Simulation summary

RPBE predicts that a normal In-O bond near the amorphous SiO2/amorphous InGaZnO4 interface (model 2) (0.4 Å into the amorphous SiO2 from interface 1, total charge 0, reaction: In-O + H2O → In-OH + H-O) (remark: one path at one site in one model; the bonds that change differ from those named; an end point may not be fully relaxed; the path dips below its end; not checked against measurements) has a FS energy referenced to the separated reactants, neutral site and gas-phase H2O of 2.33 eV.